Calculated properties

thermally activated ALD of CoSi<sub>2</sub> on Co/Si-terminated CoSi<sub>2</sub>(110) with Co[MeC(NMe)2]2 in the first half-cycle and Si<sub>3</sub>H<sub>8</sub> in the second, doses: 10 Pa for 2 s then 100 Pa for 10 s, with 5 s purges, Me-amd: N,N'-dimethylacetamidinate
functional: a mean-field microkinetic model on r²SCAN+rVV10//rev-vdW-DF2 (worse than guessing on published processes)
remark: this model missed its lab check; the model has no sink for the precursor's carbon, so any that stays limits growth; the precursor may be bound too weakly, as this method favours another spin; no growth of CoSi2, with solid C favoured; that may be false, as this functional puts deposition too far uphill; not yet steady
net growth per cycle of cobalt at a deposition temperature of 400 °C: 0.0063 atoms/nm²
net growth per cycle of silicon at a deposition temperature of 400 °C: 0.013 atoms/nm²

plasma-free ALD of Co metal on Co(0001) by successive pulses of Co(CO)<sub>3</sub>(NO), O<sub>2</sub> and NH<sub>3</sub>, doses: 10 Pa for 2 s then 100 Pa for 10 s then 100 Pa for 10 s, with 5 s purges
functional: a mean-field microkinetic model on rev-vdW-DF2 (worse than guessing on published processes)
remark: this model missed its lab check; may miss an oxide, with no Hubbard U; the model has no sink for the precursor's carbon, so any that stays limits growth; by-products leave only because the model's crowding weakens their binding; self-limited growth
net growth per cycle of cobalt at a deposition temperature of 100 °C: 13 atoms/nm²